Pb3CdSn2Te6 (Amm2)
functional: MACE-MPA-0 (machine-learned potential)
ΔHf: -0.36 eV per atom

cubic Laves phase LaMg₂
functional: r2SCAN
ΔHf: -0.16 eV per atom

Ga₇Ti₆V₁₃ (R3̄m)
functional: PBE
ΔHf: -0.09 eV per atom

InN (F-43m)
functional: MS2
ΔHf: 0.07 eV per atom
lab value: InN (P63mc): formation enthalpy -4.1 kcal/mol, or -0.0889 eV/atom (298.15 K)

BiCaO₃ (P2₁/c)
functional: MACE-MPA-0 (machine-learned potential)
ΔHf: -2.01 eV per atom

Ga₄SSeTe₂ (P3m1)
functional: SevenNet-l3i5+D3(BJ) (machine-learned potential)
ΔHf: -0.43 eV per atom

Ca₂K₃O₆V (Fddd)
functional: PBE+U
ΔHf: -2.44 eV per atom

F₂H₂LaLi (R3m)
functional: PBE+D3(BJ)
ΔHf: -2.08 eV per atom

BaCaCl₂F₂ (R3̄m)
functional: PBE
ΔHf: -2.94 eV per atom

S₄SnW (Imma)
functional: MACE-MPA-0 (machine-learned potential)
ΔHf: -0.41 eV per atom

NbP₂Ta (Pmm2)
functional: PBEsol
ΔHf: -1.06 eV per atom

Ge₄Pb₃Sn (P3m1)
functional: PBEsol
remark: doubtful: it includes the strain energy of another functional's geometry
ΔHf: 0.26 eV per atom

TiVO4 (Pmn21)
functional: SCAN
remark: doubtful: it includes the strain energy of another functional's geometry
ΔHf: -2.94 eV per atom

AuGa₃In₂Sb₆ (P3m1)
functional: PBE+D3(BJ)
remark: doubtful: it includes the strain energy of another functional's geometry
ΔHf: 0.02 eV per atom

Hg₂STe (R3̄m)
functional: PET-OMat-S (machine-learned potential)
ΔHf: 0.05 eV per atom

CoCu₂Pt₂Rh (Pmm2)
functional: PBEsol
ΔHf: 0.00 eV per atom